Computed values

Mo-site In in free-standing 2H-MoTe2 single layer; r2SCAN+rVV10; most stable charge with Fermi level in mid gap: 0.00 e
S-site Ge in free-standing 2H-MoS2 single layer; rev-vdW-DF2; most stable charge with Fermi level in mid gap: 0.00 e
substitutional W–Se vacancy complex, with W at the Mo site, in freestanding monolayer 2H-MoSe2; HSE06 hybrid DFT; most stable charge with Fermi level in mid gap: 0.00 e; highest stable charge: 0.00 e; lowest stable charge: -1 e
substitutional Cr on the Pt site in freestanding 1T-PtSe2 monolayer; dielectric-dependent range-separated hybrid r2SCAN; most stable charge with Fermi level in mid gap: -1 e; highest stable charge: 1 e; lowest stable charge: -1 e
vanadium on W's site in free-standing monolayer WSSe (Janus 2H); r2SCAN+rVV10; most stable charge with Fermi level in mid gap: -1 e
tungsten adatom on a free-standing trigonal-prismatic (2H) WSe2 monolayer; HSE06 hybrid DFT; most stable charge with Fermi level in mid gap: 0.00 e; highest stable charge: 1 e; lowest stable charge: -1 e
S adatom on freestanding monolayer 2H-WS2 under 4% biaxial tensile strain; r2SCAN+rVV10; most stable charge with Fermi level in mid gap: 0.00 e
O2_N defect in free-standing single-layer h-BN; rev-vdW-DF2; most stable charge with Fermi level in mid gap: -1 e
N adsorbed on free-standing single-layer InSe; rev-vdW-DF2; most stable charge with Fermi level in mid gap: 0.00 e
Sb_Sn in free-standing monolayer SnO; rev-vdW-DF2 (remark: a further charge may be stable); most stable charge with Fermi level in mid gap: 1 e
Cl on P's site in free-standing monolayer phosphorene; HSE06 hybrid DFT; most stable charge with Fermi level in mid gap: 0.00 e; only stable charge: 0.00 e
C on Sb's site in free-standing monolayer antimonene (buckled honeycomb); HSE06 hybrid DFT; most stable charge with Fermi level in mid gap: 0.00 e; highest stable charge: 0.00 e; lowest stable charge: -1 e